* Cs3TlF6 (space group P21/c): HSE06 calculated lowest direct bandgap 5.99 eV